{"compound": "titanium disilicide (TiSi₂)", "space_group": "Fddd", "system": "substitutional Ir on the Si site, with a the shortest axis and c the longest", "method": "PBEsol + defect scattering theory", "remark": "not checked against measurements", "residual resistivity in the dilute limit (averaged over directions) [μΩ cm per at.%]": 37.0}